First-principles data

At the r2SCAN on r2SCAN+rVV10 geometries level, a free-standing (111) film of 5 cation layers cut from polar orthorhombic (Pca21) Hf0.5Zr0.5O2 (polar axis c, Hf and Zr in alternate planes, with 4 × (O replaced by 2 F) on each face per 45 Å² cell) (remark: not checked against measurements) shows a vacuum level difference between the polar faces (positive minus negative) of -0.50 eV.
At the r2SCAN+rVV10 level, a freestanding ZrO2 membrane with (001) faces and 6 cation layers, derived from the polar oIII polymorph (Pca2_1) (1 HCl added per 27 Å² cell on each of the two surfaces, polar c axis, (+) and (−) faces those of the as-cut slab) (remark: not checked against measurements; the film left that phase as it relaxed, and what it became depends on the search; sensitive to the arrangement of H) shows a vacuum level difference between the polar faces (positive minus negative) of 0.85 eV.
At the HSE06 on r2SCAN+rVV10 geometries level, a freestanding HfO2 membrane with (001) faces and 6 cation layers, derived from the polar oIII polymorph (Pca2_1) (polar direction [001], 1×2 periodicity, adsorbed F⁻ (positive face) and F substituting for lattice O (negative face), each at 3 per 52 Å² cell) (remark: not checked against measurements; it may have no barrier to the lower form; only metastable) shows a vacuum level difference between the polar faces (positive minus negative) of -0.09 eV.